PBEsol ΔSCF on r2SCAN+rVV10 geometries gives a Ru atom (bonded to 5 C, and to 4 Ru of the surface) of intact adsorbed (benzene)(1,3-cyclohexadiene)ruthenium on clean Ru(0001) surface (coverage 0.99 per nm²) (remark: its lab check passed, but had no case like this; partly dissociated, with a bond stretched by over 18%; less sure for a transition metal in a compound) a Ru 3d5/2 BE (vs. EF, one-point calibration to experiment) of 279.76 eV and a Ru 3d5/2 chemical shift referenced to the substrate's own Ru 3d5/2 line of -0.23 eV.

PBEsol ΔSCF on r2SCAN+rVV10 geometries gives a Ru atom (in C5H5Ru; bonded to 5 C, and to 3 Rh of the surface) of reacted RuCp2 (split into C5H5Ru (on Rh) and C5H5 (on Rh)) on clean Rh(111) surface (coverage 1.01 per nm²) (remark: its lab check passed, but had no case like this; its calibration, in a metal, may not carry over; other products may be lower; less sure for a transition metal in a compound) a Ru 3d5/2 BE (vs. EF, one-point calibration to experiment) of 279.70 eV.